[ωB97X-D3(BJ)] gaseous MgH(OH)⁻, doublet, anion of: hydrido(hydroxo)magnesium: Hirshfeld charge on the Mg atom = -0.19 e, Hirshfeld charge on the lone H on the central Mg = -0.32 e, Hirshfeld charge on the hydroxo ligand = -0.50 e, Hirshfeld spin population on the Mg atom = 0.87, Hirshfeld spin population on the lone H on the central Mg = 0.06, Hirshfeld spin population on the hydroxo ligand = 0.06
[PBEsol on HSE06 geometries] SiO2 on Si0.75Ge0.25(110) strained to Si, Si dangling bond (backed by two Si and one Ge) (charge -1; 0.6 Å into the Si0.75Ge0.25 from the interface; nearest its centre are Si at 0.0 Å, Si at 2.3 Å and Si at 2.3 Å) in a stack (remark: atoms' shifts narrowly missed their lab check; one small model of the interface): initial-state Si 2p binding-energy shift caused by the defect (one atom 3.5 Å from the defect's centre) = -0.43 eV, initial-state O 1s binding-energy shift caused by the defect (one atom 3.5 Å from the defect's centre) = -0.34 eV, initial-state O 1s binding-energy shift caused by the defect (mean over 2 atoms 3.6 Å from the defect's centre) = -0.40 eV, initial-state Si 2p binding-energy shift caused by the defect (one atom 3.7 Å from the defect's centre) = -0.33 eV, initial-state Si 2p binding-energy shift caused by the defect (mean over 2 atoms 3.8 Å from the defect's centre) = -0.32 eV, initial-state Si 2p binding-energy shift caused by the defect (one atom 3.9 Å from the defect's centre) = -0.35 eV
[HSE06 on r2SCAN+rVV10 geometries] Pca2₁ Hf0.25Zr0.75O2, σ = 0, one Zr24Hf8O64 SQS supercell, coherent polarization reversal with polar/spacer layer exchange (remark: not checked against measurements; may be too low, as this method's own top may lie elsewhere; another path to the same state is lower): switching barrier = 51.2 meV per formula unit
[PBE0-D4//rev-vdW-DF2] solid GeBr4, molecular crystal, space group Pa-3, 8 formula units per primitive cell (remark: the same calculation in rev-vdW-DF2 missed its lab check on differences between like compounds; melting and decomposition are ignored): log10 of the vapor pressure in Pa (-50 °C) = -2.3, log10 of the vapor pressure in Pa (0 °C) = 0.6, log10 of the vapor pressure in Pa (25 °C) = 1.7, log10 of the vapor pressure in Pa (50 °C) = 2.6, sublimation temperature at a vapor pressure of 1 Torr = 310 K
[PBE0-D3(BJ)//ωB97X-D3(BJ)] gas-phase dissociative ionization e⁻ + SiF3(OEt) → SiF2(OEt) + F⁺ + 2 e⁻ (remark: not checked against measurements): thermochemical threshold energy at 0 K = 24.19 eV
[HSE06 on r2SCAN geometries] low-density amorphous InGaZnO4 (5.24 g/cm³), In atom (bonded to 5 O; 2.87 Å from the defect) at interstitial H (charge -1; as a hydroxyl; nearest metals Zn at 2.4 Å, In at 2.7 Å, Zn at 2.8 Å, In at 2.9 Å and In at 2.9 Å) (remark: such values missed their lab check, which had only other elements; a learned potential made the glass; it may ionize in a larger cell; metals trap two of the electrons, and in HSE06 such forms are almost never as stable as charge +1): quadrupole coupling C_Q of ¹¹⁵In = -266 MHz
[r2SCAN + dilute-defect thermodynamics] tetragonal Al3Ti (space group I4/mmm, No. 139), D0_22 structure, 0.2 at.% excess Al (remark: this method missed its lab check on diffusion in compounds): effective activation energy at 300 °C of diffusion by the Al vacancy, formation plus migration (in the basal plane) = 3.64 eV, effective activation energy at 300 °C of diffusion by the Ti vacancy, formation plus migration (in the basal plane) = 3.36 eV, effective activation energy at 300 °C of diffusion by the Al antisite-vacancy pair, formation plus migration (in the basal plane) = 3.70 eV, effective activation energy at 300 °C of diffusion by the divacancy, formation plus migration (in the basal plane) = 4.21 eV, effective activation energy at 300 °C of diffusion by the Al interstitial, formation plus migration (in the basal plane) = 3.07 eV, effective activation energy at 300 °C of diffusion by the Ti interstitial, formation plus migration (in the basal plane) = 6.50 eV
[rev-vdW-DF2//r2SCAN+rVV10] bare (110) face of copper, HfCl4 adsorbed, simulation cell cross-section 1.08 nm² (remark: this method missed its lab check on desorption): molecular adsorption energy (negative if bound) = -1.79 eV
[HSE06] alpha-GaN, Ga vacancy (V_Ga), spin magnetic moments of 3 and 2 μB in charge states 0 and -1, respectively (remark: the spin is unsure; such values missed their lab check): relaxation energy (charge 0, from the geometry of charge -1) = 0.47 eV, Huang Rhys factor (charge 0, from the geometry of charge -1) = 14, effective phonon energy (charge 0, along the 0/-1 configuration coordinate) = 27 meV, relaxation energy (charge -1, from the geometry of charge 0) = 0.56 eV, Huang Rhys factor (charge -1, from the geometry of charge 0) = 13, effective phonon energy (charge -1, along the 0/-1 configuration coordinate) = 37 meV
[PBEsol + Boltzmann transport with a constant mean free path] hexagonal TlMo3Te3 (space group P6_3/m, No. 176), r²SCAN geometry (remark: not checked against measurements; without dispersion, so weakly bound layers or chains may lie too far apart; its Fermi surface is small, so slight doping could change this greatly): transverse orbital magnetoresistance Δρ/ρ (averaged over three axes, with field times mean free path at 100 T nm) = 0.84 %, transverse orbital magnetoresistance Δρ/ρ (averaged over three axes, with field times mean free path at 1000 T nm) = 58 %, longitudinal orbital magnetoresistance Δρ/ρ (averaged over three axes, with field times mean free path at 100 T nm) = 0.52 %, longitudinal orbital magnetoresistance Δρ/ρ (averaged over three axes, with field times mean free path at 1000 T nm) = 29 %
[PBEsol + Landauer transport] O impurity at an interstitial site in the Σ75 asymmetric GB of fcc Ir, θ = 52.2°, (3 -4 0)/(2 -11 10), site no. 42 of 132 in order of increasing energy from a machine-learning potential, 0.9 solutes per nm² (remark: the same calculation in r2SCAN missed its lab check on pure metals' clean boundaries): specific resistance added to the clean boundary's = 0.049 fΩ m², specific resistance = 0.621 fΩ m², mean electron reflection probability (incident from the (3 -4 0) grain) = 56.3 %, mean electron reflection probability (incident from the (2 -11 10) grain) = 55.6 %, Landauer conductance per area = 0.9004 ×10¹⁵ S/m²
[a collision-limit estimate on r2SCAN-D4//PBE0-D3(BJ)] gas-phase reaction Ge(CF3)Cl3 → Ge(CF3)Cl2 + Cl (remark: not checked against measurements): log10 of an upper bound on the high-pressure rate constant in s⁻¹ (200 °C) = -23.2, log10 of an upper bound on the high-pressure rate constant in s⁻¹ (300 °C) = -16.1, log10 of an upper bound on the high-pressure rate constant in s⁻¹ (400 °C) = -11.1